Relaxed structures from a DFT study of the gas-phase abstraction IrH(PF3)4 + H → Ir(PF3)4 + H2

They can include metastable forms and fragments. Learned potentials proposed many of the starting structures.

The reactants' complex (12 F, 2 H, 1 Ir and 4 P atoms, doublet), relaxed in ωB97X-D3(BJ):
19
pbc="F F F"
Ir 0.035 -0.03 0.018
F -2.918 -0.466 1.356
P -1.732 -1.194 0.644
F -2.554 -1.974 -0.429
F -1.554 -2.376 1.647
F -1.047 2.171 2.176
P -0.695 1.963 0.677
F 0.223 3.201 0.476
F -1.998 2.53 0.047
F -0.098 1.887 -2.629
P 0.268 0.454 -2.122
F -0.521 -0.374 -3.184
F 1.675 0.328 -2.785
F 2.029 -1.289 2.276
P 1.838 -0.098 1.287
F 2.121 1.076 2.281
F 3.246 -0.173 0.619
H 0.571 -1.493 -0.465
H 1.109 -4.143 -1.89
